## Ta5CrC6 [C2/m]
optB88-vdW results
average volume per atom: 11 Å3/atom

## Ti2CN [C2/m]
GFN1-xTB (tight binding) results
average volume per atom: 10 Å3/atom

## Ga3PAsSb [P3m1]
PET-OMAD-S (machine-learned potential) results
remark: without LO-TO splitting
maximum zone-center phonon frequency (no LO-TO splitting): 338 1/cm

## ordered Mo0.5W0.5N [Imm2]
AM05 results
average volume per atom: 10 Å3/atom